Computed values

PET-OMat-S (machine-learned potential) predicts that Al2 Ga1 P2 Sb1 in Cm has a formation energy from the elements of -0.38 eV/atom.

LAK predicts that NbMo in Pm-3m has a density of states N(E) averaged over approximately E_F ± 0.2 eV of 0.628 states/eV per atom and a mean carrier speed at the Fermi energy of 7.737 10⁵ m/s.